{"compound": "the reaction SiH(CH3)3* → Si(CH3)3* + H* on Ru(0001) precovered with 2.5 acac per nm²", "system": "1.59 nm² cell, acac: acetylacetonate", "method": "rev-vdW-DF2", "remark": "this method missed its lab check on clean surfaces' barriers; the barrier may be far too high, as the top wasn't joined to the reactant; any barrier to entering the layer is left out; no saddle, as the path falls straight to the products", "maximum energy along the proposed reaction path, relative to the gas-phase reactant [eV]": -0.03}
{"compound": "the reaction Mo(C6H6)2* → Mo(C6H6)* + C6H6* on Mo(321) precovered with 10.8 O per nm²", "system": "1.67 nm² cell", "method": "rev-vdW-DF2", "remark": "this method missed its lab check on clean surfaces' barriers; the barrier may be far too high, as the top wasn't joined to the reactant; no saddle, as the path falls straight to the products", "maximum energy along the proposed reaction path, relative to the gas-phase reactant [eV]": 0.81}